DFT results

* CsNaHgS2 (space group C2/m), neutral Na vacancy, 30-atom cell: HSE06 calculated largest gap near EF 3.029 eV, calculated E_LUMO − E_HOMO 0.000 eV, net magnetic moment of the simulation cell (spin only) 1 μB, maximum local spin moment 0.200 μB
* Y3Sc2InN6 (space group P-3m1), neutral point defect V_N (next to 3 Sc and 3 Y), supercell of 48 atoms: HSE06 calculated largest gap near EF 0.656 eV, calculated E_LUMO − E_HOMO 0.000 eV
* ScIn3GaN5 (space group R3m), neutral In vacancy (site 2 of 3), 30-atom cell: HSE06 calculated largest gap near EF 0.827 eV, calculated E_LUMO − E_HOMO 0.827 eV, net magnetic moment of the simulation cell (spin only) 3 μB, maximum local spin moment 0.789 μB
* Cu2CdSiS2Se2 (space group C2), point defect Cl_S, 1 out of 8: HSE06 calculated largest gap near EF 1.568 eV, calculated E_LUMO − E_HOMO 0.000 eV
* Y2ZnGeN4 (space group Pm), point defect C_N (next to 2 Ge), 1 out of 16: r2SCAN calculated largest gap near EF 1.120 eV, calculated E_LUMO − E_HOMO 1.120 eV
* In3AlSb4 (space group P3m1): HSE06 calculated largest gap near EF 0.666 eV, calculated E_LUMO − E_HOMO 0.666 eV
* Mg3Zn3S2Te4 (space group P1), point defect Cu_Mg (next to 2 S and 2 Te), 1 out of 9: HSE06 calculated largest gap near EF 1.489 eV, calculated E_LUMO − E_HOMO 0.636 eV, net magnetic moment of the simulation cell (spin only) 1 μB, maximum local spin moment 0.207 μB
* ilmenite-type NiTiO3: r2SCAN (remark: not the ground state) calculated largest gap near EF 2.024 eV, calculated E_LUMO − E_HOMO 2.024 eV